First-principles data

## CaZnGe (space group P31m), neutral Zn-on-Ge antisite (3-fold site), 27-atom cell, from the pure elements
PET-OMAD-S (machine-learned potential) results
formation energy: 1.29 eV